1. Ag3Co2 (R-3m, #166): SevenNet-l3i5 (machine-learned potential) Hill shear modulus 44.60 GPa, Young's modulus E in the Hill approximation 121.4 GPa, C11 235.3 GPa, C12 121.3 GPa, C13 90.57 GPa, C33 233.4 GPa